Relaxed structures from a DFT study of Ga on Al's site near the interface of Al2O3 on GaN(0001)

They can include metastable forms and reference structures, such as a clean host or a free molecule. Learned potentials proposed many of the starting structures, and made any amorphous part.

A periodic cell (Al51Ga76H4N75O79, charge -1, net moment 1 μB), relaxed in r2SCAN:
285
Lattice="11.4785 0 0 -0.4415 11.47 0 -0.3313 -0.3754 23.6772" pbc="T T T"
N 7.858 5.498 0.03
N 0.792 10.087 0.03
N 8.736 2.459 0.107
N 2.523 4.006 0.063
N 10.951 4.785 0.122
N 6.959 8.555 0.148
N 6.536 0.173 0.225
N 0.333 1.689 0.182
N 4.747 6.265 0.17
N 1.681 7.062 0.245
N 3.903 9.364 0.185
N 10.04 7.835 0.29
N 9.153 10.894 0.28
Ga 5.155 1.485 0.668
Ga 2.155 2.196 0.695
Ga 7.349 3.74 0.675
Ga 4.308 4.465 0.747
Ga 2.542 10.628 0.744
Ga 10.472 3.008 0.771
Ga 1.224 5.242 0.797
Ga 9.572 6.005 0.803
Ga 6.554 6.751 0.775
Ga 3.477 7.573 0.82
Ga 0.34 8.357 0.832
Ga 5.666 9.83 0.827
Ga 10.965 11.339 0.796
Ga 8.295 0.734 0.851
Ga 8.68 9.088 0.886
N 5.18 1.443 2.655
N 2.107 2.203 2.664
N 10.496 2.972 2.718
N 7.39 3.73 2.669
N 4.303 4.489 2.706
N 1.223 5.263 2.737
N 9.606 6.016 2.749
N 6.527 6.788 2.73
N 2.536 10.623 2.704
N 10.949 11.375 2.736
N 8.282 0.694 2.774
N 3.433 7.563 2.753
N 0.349 8.331 2.764
N 8.718 9.093 2.806
N 5.644 9.856 2.76
Ga 3.428 0.938 3.34
Ga 5.635 3.215 3.332
Ga 6.502 0.187 3.368
Ga 0.349 1.698 3.357
Ga 8.72 2.486 3.372
Ga 2.544 3.976 3.358
Ga 10.937 4.75 3.385
Ga 7.835 5.498 3.364
Ga 4.758 6.271 3.358
Ga 1.668 7.043 3.392
Ga 10.053 7.803 3.391
Ga 6.951 8.569 3.408
Ga 3.865 9.358 3.373
Ga 0.791 10.112 3.401
Ga 9.174 10.886 3.4
N 6.512 0.179 5.316
N 3.419 0.933 5.299
N 0.341 1.69 5.315
N 8.732 2.468 5.327
N 5.639 3.221 5.293
N 2.535 3.981 5.316
N 10.936 4.746 5.338
N 7.842 5.512 5.315
N 4.754 6.285 5.31
N 1.658 7.039 5.338
N 10.055 7.804 5.34
N 6.959 8.585 5.349
N 3.862 9.353 5.323
N 0.777 10.102 5.343
N 9.176 10.879 5.346
Ga 5.181 1.445 5.949
Ga 4.31 4.495 5.928
Ga 11.383 -0.088 5.99
Ga 8.28 0.679 5.968
Ga 2.098 2.197 5.971
Ga 10.501 2.96 5.978
Ga 7.399 3.734 5.959
Ga 1.218 5.257 5.985
Ga 9.604 6.02 5.969
Ga 6.524 6.792 5.954
Ga 3.426 7.562 5.95
Ga 0.338 8.316 5.987
Ga 8.738 9.088 5.977
Ga 5.629 9.869 5.963
Ga 2.539 10.625 5.972
N -0.088 -0.102 7.946
N 8.28 0.667 7.923
N 5.169 1.448 7.897
N 2.088 2.194 7.933
N 10.507 2.949 7.939
N 7.404 3.736 7.913
N 4.309 4.506 7.874
N 9.598 6.016 7.92
N 6.533 6.811 7.9
N 3.418 7.569 7.899
N 0.338 8.307 7.941
N 8.754 9.086 7.927
N 5.626 9.883 7.912
N 2.526 10.623 7.922
N 1.208 5.256 7.957
Ga 8.73 2.448 8.548
Ga 5.626 3.227 8.515
Ga 2.563 3.976 8.534
Ga 4.76 6.298 8.489
Ga 6.969 8.614 8.522
Ga 3.858 9.357 8.535
Ga 6.5 0.204 8.569
Ga 3.418 0.926 8.573
Ga 0.335 1.664 8.618
Ga 10.898 4.744 8.58
Ga 7.835 5.526 8.564
Ga 1.67 7.051 8.575
Ga 10.055 7.784 8.586
Ga 0.78 10.079 8.607
Ga 9.181 10.875 8.58
N 4.772 6.319 10.414
N 6.468 0.259 10.527
N 3.395 0.918 10.532
N 8.734 2.447 10.491
N 5.622 3.244 10.452
N 2.596 3.971 10.496
N 7.805 5.53 10.533
N 10.056 7.75 10.541
N 6.976 8.663 10.458
N 3.853 9.367 10.475
N 9.198 10.88 10.527
N 0.327 1.624 10.613
N 10.868 4.74 10.561
N 1.692 7.023 10.563
N 0.793 10.014 10.574
Ga 1.218 5.208 11.001
Ga 10.472 2.925 11.144
Ga 7.388 3.714 11.054
Ga 4.368 4.559 11.066
Ga 6.499 6.867 11.076
Ga 3.481 7.586 11.089
Ga 8.761 9.104 11.099
Ga 5.622 9.925 11.07
Ga 8.27 0.665 11.189
Ga 5.115 1.526 11.196
Ga 2.105 2.201 11.155
Ga 0.328 8.23 11.247
Ga 2.535 10.6 11.18
Ga 9.53 6.018 11.281
Ga -0.527 11.261 11.287
H 8.3 0.608 12.724
O 1.114 5.002 12.839
O 6.561 7.374 12.849
O 7.32 3.349 12.884
O 4.804 4.801 12.905
O 3.88 7.52 12.896
O 9.044 8.947 12.932
O 5.338 10.012 12.888
O 4.695 2.001 12.997
O 1.852 2.411 12.991
O 10.422 2.996 13.096
O 0.199 7.819 13.142
O -0.316 10.671 13.081
O 2.604 10.8 13.06
O 9.025 6.125 13.15
Al 8.117 7.657 13.671
Al 5.628 3.347 13.758
Al 0.574 3.535 13.77
Al 5.286 8.403 13.809
Al 8.755 2.916 13.891
Al 4.045 6.07 13.91
Al 0.849 6.367 13.919
Al 4.176 10.924 13.97
Al 10.541 9.164 14.08
Ga 1.149 11.069 14.302
Al 2.984 2.36 14.384
O 2.439 6.191 14.742
O 8.687 1.348 14.763
O -0.261 5.271 14.865
Al 9.366 5.749 14.921
O 6.952 8.628 14.86
O 5.616 0.476 15.004
O 4.153 3.637 14.988
O 4.265 9.444 14.988
O 5.066 6.862 15.087
O 9.619 7.637 15.114
O 3.183 0.737 15.179
O 0.453 0.751 15.247
O 6.667 2.993 15.238
O 8.974 4.043 15.184
O 0.656 9.475 15.229
O 9.437 10.262 15.226
O 1.458 3.097 15.294
Al 10.172 0.514 15.395
Al 7.071 1.198 15.6
O 7.533 5.966 15.681
Al 7.954 9.654 15.935
Al 6.489 7.334 16.138
Al 7.46 4.245 16.291
Al 4.554 0.865 16.497
Al 2.483 6.53 16.471
Al 0.695 2.041 16.62
O 7.281 11.111 16.576
Al 4.331 3.976 16.72
Al -0.103 5.189 16.659
Al 4.1 9.198 16.678
O 10.36 1.568 16.805
O 0.766 6.704 16.832
O 2.661 8.227 16.847
Al 0.939 8.891 16.879
O 9.757 5.858 16.979
Al 9.571 7.634 17.039
O 7.939 8.3 17.098
O 6.185 1.467 17.215
O 3.837 2.376 17.283
O 5.911 4.538 17.371
O 3.195 5.221 17.404
O 5.341 8.079 17.366
O 0.161 3.669 17.482
O 10.716 8.912 17.451
O 4.018 10.787 17.476
O 8.509 3.85 17.772
Al 9.521 2.466 18.026
Al 7.152 0.368 18.088
O 1.536 1.417 18.122
O 1.531 9.806 18.442
Al 9.06 5.381 18.711
O 8.505 1.189 18.757
Al 3.298 2.315 18.965
O 9.667 7.224 19.032
Al 5.07 7.687 19.072
Al 10.273 9.334 19.126
Al 1.55 -0.042 19.163
Al 5.886 4.641 19.201
O 5.921 10.805 19.27
O -0.622 11.049 19.287
Al 0.331 3.501 19.359
O 2.159 3.684 19.375
O 10.714 4.979 19.433
Al 2.922 5.335 19.377
O 4.639 6.018 19.404
O 1.654 6.648 19.442
O 3.748 8.826 19.432
O 8.688 10.144 19.372
Al 4.109 10.662 19.377
O 10.572 2.236 19.459
O 3.398 0.592 19.592
Al 1.94 8.454 19.649
Al 9.882 0.529 19.684
O 4.816 3.266 19.671
O 7.529 5.212 19.707
Al -0.215 6.682 19.837
O 6.5 8.099 19.941
Al 7.124 9.687 19.872
O 0.104 8.51 20.087
O 1.584 -0.297 21.117
O 6.736 2.087 21.332
O 0.531 3.635 21.296
O 3.039 5.154 21.301
O 3.982 10.625 21.33
O 9.337 0.648 21.41
O 3.399 2.282 21.539
O 5.798 4.777 21.523
O 2.039 8.642 21.468
Al 5.239 2.937 21.552
O 8.961 3.861 21.572
O 10.774 6.319 21.565
O 7.243 9.764 21.64
Al 3.156 0.455 21.674
Al 7.597 5.136 21.655
O 8.016 6.925 21.725
O 4.827 7.642 21.737
O 10.021 9.27 21.738
Al 2.232 3.647 21.849
Al 0.476 9.59 21.769
Al 8.345 2.141 21.904
Al 10.606 4.517 21.924
Al 6.628 8.074 21.895
Al 4.474 5.899 21.992
Al 3.662 9.004 22.012
Al 9.621 7.533 22.146
Al 8.765 10.49 22.141
H -0.023 1.293 22.838
H 6.241 -0.233 22.881
H 1.351 6.714 22.902
N 3.087 0.51 23.641
N 5.257 2.865 23.635

A periodic cell (Al51Ga76H4N75O79), relaxed in r2SCAN:
285
Lattice="11.4785 0 0 -0.4415 11.47 0 -0.3313 -0.3754 23.6772" pbc="T T T"
N 7.857 5.504 0.043
N 0.791 10.092 0.032
N 8.736 2.459 0.109
N 2.529 4.007 0.097
N 10.948 4.796 0.095
N 6.537 0.177 0.232
N 0.334 1.692 0.188
N 4.746 6.268 0.167
N 6.959 8.556 0.151
N 3.903 9.369 0.191
N 1.683 7.068 0.251
N 10.039 7.84 0.3
N 9.149 10.886 0.296
Ga 5.157 1.49 0.671
Ga 2.156 2.195 0.702
Ga 10.473 3.023 0.749
Ga 7.354 3.743 0.668
Ga 2.541 10.631 0.74
Ga 4.314 4.474 0.755
Ga 1.212 5.247 0.787
Ga 9.576 6.004 0.792
Ga 6.553 6.752 0.77
Ga 3.479 7.575 0.814
Ga 0.339 8.362 0.829
Ga 5.668 9.833 0.823
Ga 10.963 11.342 0.792
Ga 8.298 0.738 0.85
Ga 8.678 9.083 0.891
N 5.183 1.451 2.665
N 2.111 2.209 2.675
N 10.501 2.983 2.711
N 7.394 3.737 2.675
N 4.307 4.499 2.719
N 1.224 5.272 2.736
N 9.612 6.023 2.749
N 6.528 6.796 2.733
N 2.538 10.632 2.708
N 10.952 11.384 2.738
N 8.286 0.701 2.779
N 3.436 7.572 2.754
N 0.353 8.341 2.767
N 8.72 9.099 2.814
N 5.647 9.865 2.762
Ga 3.431 0.945 3.34
Ga 5.64 3.224 3.33
Ga 6.505 0.195 3.365
Ga 0.35 1.708 3.351
Ga 8.727 2.496 3.363
Ga 2.546 3.987 3.353
Ga 10.941 4.758 3.378
Ga 7.84 5.507 3.353
Ga 4.761 6.282 3.355
Ga 1.671 7.052 3.386
Ga 10.058 7.81 3.383
Ga 6.953 8.577 3.403
Ga 3.867 9.367 3.366
Ga 0.794 10.122 3.398
Ga 9.178 10.894 3.393
N 6.515 0.194 5.318
N 3.424 0.948 5.305
N 0.346 1.705 5.314
N 8.74 2.481 5.325
N 5.643 3.234 5.296
N 2.539 3.995 5.317
N 10.943 4.759 5.336
N 7.848 5.527 5.309
N 4.758 6.301 5.311
N 1.663 7.053 5.337
N 10.062 7.818 5.336
N 6.964 8.6 5.347
N 3.865 9.369 5.322
N 0.784 10.118 5.346
N 9.183 10.894 5.344
Ga 5.186 1.46 5.948
Ga 7.406 3.749 5.946
Ga 4.314 4.51 5.921
Ga 6.53 6.806 5.943
Ga 3.43 7.579 5.943
Ga 11.389 -0.071 5.985
Ga 8.286 0.693 5.957
Ga 2.102 2.214 5.966
Ga 10.508 2.975 5.973
Ga 1.224 5.272 5.981
Ga 9.611 6.035 5.956
Ga 0.344 8.332 5.979
Ga 8.745 9.102 5.965
Ga 5.633 9.882 5.955
Ga 2.545 10.642 5.971
N -0.076 -0.077 7.945
N 8.287 0.683 7.914
N 5.175 1.467 7.903
N 2.095 2.217 7.934
N 10.518 2.968 7.938
N 7.414 3.753 7.9
N 4.314 4.525 7.871
N 9.61 6.036 7.908
N 6.541 6.828 7.888
N 3.426 7.589 7.894
N 0.348 8.329 7.935
N 8.765 9.105 7.916
N 5.633 9.897 7.906
N 2.536 10.647 7.926
N 1.218 5.275 7.956
Ga 8.737 2.465 8.532
Ga 5.637 3.252 8.501
Ga 2.571 3.996 8.537
Ga 7.846 5.545 8.544
Ga 4.769 6.318 8.479
Ga 6.98 8.63 8.506
Ga 3.866 9.375 8.533
Ga 6.509 0.214 8.557
Ga 3.419 0.953 8.576
Ga 0.347 1.687 8.619
Ga 10.905 4.768 8.574
Ga 1.678 7.072 8.568
Ga 10.065 7.803 8.576
Ga 0.789 10.1 8.601
Ga 9.19 10.893 8.567
N 5.637 3.274 10.441
N 4.783 6.343 10.401
N 6.993 8.68 10.438
N 6.475 0.264 10.522
N 3.393 0.964 10.55
N 8.741 2.466 10.471
N 2.604 3.996 10.505
N 7.819 5.552 10.504
N 10.071 7.775 10.529
N 3.861 9.389 10.476
N 9.21 10.906 10.513
N 0.343 1.66 10.626
N 10.877 4.77 10.551
N 1.699 7.052 10.551
N 0.807 10.05 10.567
Ga 7.41 3.744 11.033
Ga 1.224 5.242 11.001
Ga 5.14 1.548 11.138
Ga 10.472 2.958 11.133
Ga 4.381 4.589 11.063
Ga 6.517 6.883 11.06
Ga 3.489 7.601 11.089
Ga 8.774 9.126 11.086
Ga 5.639 9.921 11.065
Ga 8.282 0.687 11.176
Ga 2.097 2.25 11.197
Ga 0.339 8.266 11.235
Ga 2.549 10.629 11.177
Ga -0.079 -0.178 11.279
Ga 9.533 6.047 11.279
H 8.3 0.634 12.709
O 1.162 5.037 12.832
O 6.59 7.383 12.823
O 7.359 3.403 12.867
O 4.805 4.831 12.903
O 3.867 7.505 12.892
O 9.062 8.984 12.912
O 5.372 9.943 12.887
O 4.753 2.09 12.957
O 1.892 2.478 13.11
O 10.423 3.023 13.055
O 9.001 6.147 13.115
O 0.235 7.904 13.13
O -0.294 10.734 13.069
O 2.652 10.879 13.055
Al 5.715 3.448 13.75
Al 8.143 7.685 13.661
Al 0.531 3.606 13.798
Al 5.319 8.327 13.816
Al 8.776 2.917 13.888
Al 3.996 6.068 13.934
Al 0.845 6.422 13.897
Al 4.22 10.786 13.963
Al 3.342 2.233 14.112
Al 10.555 9.214 14.065
Ga 1.151 11.205 14.298
O 8.678 1.337 14.734
O -0.357 5.421 14.724
O 2.408 6.218 14.777
O 5.561 0.466 14.948
Al 9.342 5.763 14.915
O 6.966 8.604 14.865
O 4.154 3.613 14.969
O 5.101 6.83 15.046
O 4.248 9.357 14.996
O 9.604 7.661 15.093
O 3.125 0.813 15.177
O 0.402 0.88 15.184
O 6.696 2.984 15.216
O 9.035 4.015 15.194
O 0.692 9.623 15.237
O 9.454 10.249 15.218
Al 10.14 0.501 15.388
O 0.877 3.425 15.533
Al 7.051 1.157 15.568
O 7.529 5.915 15.635
Al 7.99 9.602 15.956
Al 6.51 7.291 16.135
Al 7.505 4.21 16.314
Al 4.517 0.838 16.494
Al -0.109 4.814 16.457
Al 2.359 6.421 16.546
O 7.274 11.075 16.543
Al 0.548 2.001 16.681
Al 4.356 3.944 16.713
Al 4.032 9.104 16.689
O 10.294 1.356 16.903
O 9.749 5.763 16.941
O 2.52 8.169 16.862
Al 0.976 9.152 16.905
O 0.741 6.223 17.005
Al 9.643 7.542 17.03
O 7.982 8.23 17.095
O 6.163 1.414 17.169
O 3.835 2.356 17.282
O 5.313 8.017 17.349
O 5.936 4.508 17.358
O 3.272 5.193 17.421
O 10.788 8.852 17.43
O 3.959 10.736 17.429
O -0.207 3.481 17.677
O 8.489 3.777 17.801
Al 7.168 0.36 18.066
O 1.502 1.392 18.107
Al 9.61 2.459 18.084
O 1.562 9.876 18.478
Al 9.084 5.324 18.686
O 8.486 1.182 18.791
Al 3.285 2.322 18.957
O 9.719 7.188 18.992
Al 5.067 7.661 19.071
Al 10.262 9.276 19.108
Al 1.512 -0.011 19.214
Al 5.896 4.63 19.184
O 5.897 10.788 19.226
O 2.108 3.668 19.342
O 8.67 10.093 19.345
Al 4.08 10.653 19.345
O -0.642 10.992 19.304
Al 2.925 5.3 19.374
O 4.648 6 19.438
O 3.741 8.81 19.397
Al 0.279 3.439 19.465
O 1.686 6.637 19.487
O 3.39 0.607 19.594
O 10.559 2.136 19.614
O 10.652 4.92 19.617
Al 9.845 0.465 19.7
O 4.797 3.274 19.668
O 7.534 5.207 19.698
Al 1.939 8.442 19.65
Al -0.184 6.648 19.821
O 6.491 8.089 19.94
Al 7.097 9.685 19.866
O 0.114 8.5 20.073
O 1.571 -0.27 21.137
O 6.715 2.068 21.35
O 3.045 5.118 21.308
O 3.974 10.619 21.315
O 9.291 0.6 21.43
O 0.548 3.603 21.354
Al 5.233 2.94 21.549
O 5.805 4.766 21.54
O 2.038 8.663 21.468
O 3.405 2.282 21.56
O 8.938 3.851 21.594
Al 7.598 5.13 21.638
O 10.818 6.36 21.589
O 7.225 9.753 21.637
Al 3.163 0.458 21.671
O 8.024 6.92 21.727
O 4.821 7.642 21.743
O 10.019 9.265 21.741
Al 0.467 9.594 21.756
Al 8.336 2.123 21.892
Al 2.241 3.635 21.891
Al 10.596 4.54 21.856
Al 6.627 8.062 21.888
Al 4.475 5.892 21.977
Al 3.661 9.007 22.015
Al 9.63 7.531 22.15
Al 8.747 10.463 22.158
H -0.013 1.298 22.843
H 6.243 -0.224 22.888
H 1.339 6.721 22.908
N 3.091 0.512 23.651
N 5.257 2.87 23.655

A periodic cell (Al51Ga76H4N75O79), relaxed in r2SCAN:
285
Lattice="11.4785 0 0 -0.4415 11.47 0 -0.3313 -0.3754 23.6772" pbc="T T T"
N 7.86 5.501 0.039
N 0.795 10.091 0.037
N 8.74 2.463 0.113
N 2.526 4.01 0.067
N 10.953 4.788 0.124
N 6.539 0.177 0.23
N 0.336 1.692 0.189
N 4.748 6.269 0.175
N 6.962 8.559 0.153
N 3.904 9.368 0.187
N 1.684 7.066 0.251
N 10.042 7.838 0.296
N 9.154 10.897 0.283
Ga 5.158 1.488 0.669
Ga 2.159 2.2 0.695
Ga 7.352 3.743 0.675
Ga 4.31 4.469 0.748
Ga 2.545 10.631 0.743
Ga 10.475 3.012 0.771
Ga 1.226 5.245 0.796
Ga 9.575 6.007 0.803
Ga 6.556 6.754 0.774
Ga 3.48 7.577 0.819
Ga 0.342 8.36 0.833
Ga 5.668 9.832 0.826
Ga 10.967 11.341 0.796
Ga 8.298 0.737 0.851
Ga 8.683 9.091 0.886
N 5.184 1.446 2.66
N 2.112 2.206 2.667
N 10.502 2.976 2.72
N 7.395 3.733 2.674
N 4.306 4.493 2.71
N 1.228 5.267 2.739
N 6.531 6.791 2.732
N 2.54 10.626 2.707
N 10.954 11.378 2.738
N 8.287 0.697 2.777
N 9.611 6.018 2.752
N 3.437 7.567 2.755
N 0.354 8.334 2.767
N 8.722 9.096 2.808
N 5.648 9.859 2.761
Ga 3.431 0.941 3.338
Ga 5.639 3.218 3.33
Ga 6.506 0.189 3.365
Ga 0.354 1.701 3.356
Ga 8.726 2.489 3.37
Ga 2.548 3.98 3.357
Ga 10.942 4.753 3.384
Ga 7.84 5.502 3.361
Ga 4.762 6.275 3.356
Ga 1.672 7.046 3.391
Ga 10.058 7.807 3.389
Ga 6.955 8.572 3.405
Ga 3.869 9.361 3.37
Ga 0.795 10.115 3.399
Ga 9.178 10.889 3.397
N 6.517 0.183 5.314
N 3.424 0.938 5.298
N 0.346 1.694 5.314
N 8.739 2.472 5.326
N 5.644 3.225 5.291
N 2.539 3.984 5.316
N 10.942 4.75 5.338
N 7.847 5.517 5.313
N 4.759 6.29 5.309
N 1.663 7.042 5.338
N 10.061 7.808 5.338
N 6.965 8.588 5.346
N 3.867 9.358 5.321
N 0.783 10.106 5.342
N 9.182 10.883 5.344
Ga 5.186 1.449 5.945
Ga 4.315 4.5 5.924
Ga 3.432 7.567 5.947
Ga 11.389 -0.084 5.988
Ga 8.287 0.683 5.962
Ga 2.103 2.201 5.969
Ga 10.507 2.964 5.976
Ga 7.405 3.738 5.954
Ga 1.224 5.261 5.984
Ga 9.61 6.024 5.965
Ga 6.53 6.796 5.95
Ga 0.343 8.321 5.984
Ga 8.744 9.092 5.972
Ga 5.635 9.872 5.957
Ga 2.544 10.63 5.969
N -0.078 -0.098 7.943
N 8.29 0.67 7.914
N 5.176 1.452 7.891
N 2.095 2.199 7.929
N 10.516 2.952 7.936
N 7.413 3.739 7.905
N 4.315 4.51 7.868
N 9.605 6.02 7.915
N 6.54 6.814 7.894
N 3.426 7.572 7.894
N 0.345 8.311 7.937
N 8.762 9.089 7.921
N 5.634 9.884 7.904
N 2.533 10.627 7.917
N 1.215 5.26 7.954
Ga 8.737 2.451 8.543
Ga 5.634 3.232 8.506
Ga 2.571 3.979 8.533
Ga 4.768 6.3 8.485
Ga 6.976 8.616 8.516
Ga 3.866 9.362 8.53
Ga 6.509 0.205 8.558
Ga 3.425 0.931 8.571
Ga 0.344 1.667 8.619
Ga 10.903 4.748 8.576
Ga 7.842 5.528 8.559
Ga 1.677 7.055 8.57
Ga 10.062 7.788 8.582
Ga 0.788 10.082 8.604
Ga 9.189 10.878 8.574
N 5.631 3.251 10.436
N 4.779 6.322 10.407
N 6.984 8.666 10.449
N 6.482 0.258 10.507
N 3.403 0.925 10.525
N 8.742 2.453 10.481
N 2.601 3.976 10.492
N 7.813 5.535 10.523
N 10.064 7.755 10.534
N 3.86 9.373 10.468
N 9.208 10.884 10.519
N 0.339 1.632 10.613
N 10.875 4.745 10.552
N 1.699 7.029 10.554
N 0.801 10.02 10.568
Ga 7.395 3.719 11.049
Ga 1.225 5.216 10.997
Ga 10.478 2.93 11.141
Ga 4.376 4.559 11.061
Ga 6.507 6.87 11.072
Ga 3.49 7.591 11.082
Ga 8.768 9.108 11.095
Ga 5.632 9.928 11.062
Ga 8.278 0.67 11.182
Ga 5.136 1.524 11.177
Ga 2.119 2.208 11.169
Ga 0.335 8.236 11.242
Ga 2.543 10.607 11.178
Ga 9.536 6.024 11.276
Ga -0.519 11.266 11.284
H 8.314 0.612 12.715
O 1.111 5.019 12.829
O 6.57 7.379 12.841
O 7.328 3.36 12.874
O 4.796 4.788 12.901
O 3.888 7.524 12.885
O 9.052 8.951 12.924
O 5.346 10.021 12.877
O 4.756 1.958 12.967
O 1.857 2.437 13.003
O 10.42 3.009 13.084
O 9.037 6.129 13.138
O 0.209 7.829 13.131
O -0.308 10.682 13.075
O 2.607 10.811 13.054
Al 5.626 3.325 13.747
Al 8.126 7.662 13.669
Al 0.557 3.566 13.775
Al 5.293 8.413 13.804
Al 8.752 2.92 13.888
Al 4.053 6.075 13.899
Al 0.856 6.381 13.919
Al 4.186 10.944 13.954
Al 10.545 9.174 14.077
Ga 1.154 11.077 14.307
Al 2.928 2.377 14.441
O 2.449 6.193 14.733
O 8.687 1.35 14.755
O -0.253 5.266 14.854
Al 9.37 5.751 14.916
O 6.957 8.634 14.853
O 5.612 0.48 15.013
O 4.149 3.614 14.983
O 4.268 9.456 14.974
O 5.071 6.868 15.077
O 9.626 7.638 15.104
O 3.169 0.745 15.183
O 6.673 2.996 15.227
O 8.981 4.045 15.179
O 0.659 9.48 15.223
O 9.439 10.264 15.221
O 0.449 0.757 15.251
O 1.43 3.112 15.308
Al 10.168 0.518 15.398
Al 7.072 1.202 15.601
O 7.54 5.971 15.669
Al 7.955 9.66 15.934
Al 6.494 7.339 16.131
Al 7.464 4.25 16.283
Al 4.555 0.868 16.499
Al 2.491 6.535 16.463
Al 0.676 2.043 16.636
O 7.287 11.118 16.577
Al 4.335 3.977 16.714
Al -0.096 5.189 16.654
Al 4.104 9.206 16.666
O 10.35 1.569 16.811
O 0.773 6.707 16.812
O 2.666 8.233 16.838
Al 0.944 8.893 16.875
O 9.764 5.86 16.974
Al 9.575 7.635 17.034
O 7.943 8.302 17.091
O 6.186 1.475 17.216
O 3.834 2.379 17.281
O 5.913 4.543 17.361
O 3.197 5.222 17.397
O 5.343 8.084 17.359
O 10.72 8.912 17.447
O 0.156 3.675 17.492
O 4.017 10.789 17.475
O 8.508 3.856 17.769
Al 9.512 2.469 18.034
Al 7.149 0.373 18.09
O 1.534 1.422 18.128
O 1.532 9.807 18.443
Al 9.061 5.383 18.711
O 8.5 1.192 18.768
Al 3.295 2.318 18.964
O 9.668 7.223 19.029
Al 5.071 7.691 19.066
Al 10.277 9.338 19.12
Al 1.551 -0.04 19.164
Al 5.887 4.644 19.19
O 5.92 10.807 19.27
O -0.621 11.053 19.287
Al 0.329 3.503 19.365
O 2.159 3.688 19.382
O 10.708 4.979 19.45
Al 2.922 5.339 19.375
O 4.64 6.021 19.402
O 1.65 6.65 19.437
O 3.748 8.827 19.438
O 8.691 10.145 19.381
Al 4.108 10.662 19.376
O 10.569 2.238 19.464
O 3.397 0.595 19.596
Al 9.882 0.531 19.688
O 4.818 3.27 19.67
O 7.527 5.212 19.709
Al 1.938 8.455 19.65
Al -0.218 6.685 19.84
O 6.498 8.101 19.944
Al 7.123 9.69 19.874
O 0.101 8.514 20.09
O 1.584 -0.293 21.124
O 6.735 2.087 21.344
O 0.532 3.633 21.304
O 3.038 5.161 21.305
O 3.982 10.628 21.334
O 9.341 0.651 21.417
O 3.405 2.287 21.547
Al 5.24 2.942 21.548
O 5.798 4.779 21.535
O 2.037 8.642 21.472
O 8.96 3.863 21.579
O 10.778 6.324 21.572
O 7.242 9.766 21.643
Al 3.159 0.459 21.673
Al 7.596 5.137 21.651
O 8.017 6.926 21.73
O 4.83 7.645 21.745
Al 2.235 3.651 21.847
O 10.024 9.272 21.751
Al 0.476 9.592 21.769
Al 8.346 2.143 21.906
Al 10.606 4.521 21.92
Al 6.629 8.076 21.894
Al 4.475 5.902 21.994
Al 3.662 9.005 22.009
Al 9.621 7.535 22.15
Al 8.766 10.491 22.142
H -0.02 1.297 22.845
H 6.243 -0.229 22.887
H 1.352 6.718 22.908
N 3.089 0.514 23.648
N 5.26 2.868 23.647
